Calculated properties

Within r²SCAN, Y2RhIrAl [Imm2] is found to have a critical temperature for superconductivity with Coulomb parameter μ* = 0.10 of 2.0 K and a critical temperature for superconductivity with Coulomb parameter μ* = 0.16 of 0.67 K.
Within r²SCAN, the bismuth platinum selenide BiPtSe [P213, No. 198] is found to have a critical temperature for superconductivity with Coulomb parameter μ* = 0.10 of 1.1 K and a critical temperature for superconductivity with Coulomb parameter μ* = 0.16 of 0.27 K.
Within r²SCAN, ScRe2 [P63/mmc] is found to have a critical temperature for superconductivity with Coulomb parameter μ* = 0.10 of 4.6 K and a critical temperature for superconductivity with Coulomb parameter μ* = 0.16 of 2.0 K.
CsCl-type ScIr was studied in PBEsol + spin-orbit coupling, where its critical temperature for superconductivity with Coulomb parameter μ* = 0.10 equals 0.00 K and its critical temperature for superconductivity with Coulomb parameter μ* = 0.16 equals 0.00 K.